DFT results

Al₂N₃Sc in Cm by CAM-B3LYP → calculated widest band gap in the vicinity of the Fermi level 7.986 eV, calculated E_gap (HOMO-LUMO) 7.986 eV
CrF₆Tl in R3̄, neutral F-site vacancy, 32-atom supercell by HSE06 (remark: doubtful) → calculated widest band gap in the vicinity of the Fermi level 1.372 eV
rhombohedral indium monoselenide, Au on the In site (site 2 of 2), 1 of 14 replaced by GAM → calculated widest band gap in the vicinity of the Fermi level 0.221 eV, calculated E_gap (HOMO-LUMO) 0.139 eV; vs observed: undoped InSe (γ, R3m): band gap = 1.29 eV
AgF₆Na₂Tl in R3, neutral antisite Tl on the Ag sublattice, 40-atom supercell by HSE06 → calculated widest band gap in the vicinity of the Fermi level 3.244 eV, calculated E_gap (HOMO-LUMO) 3.244 eV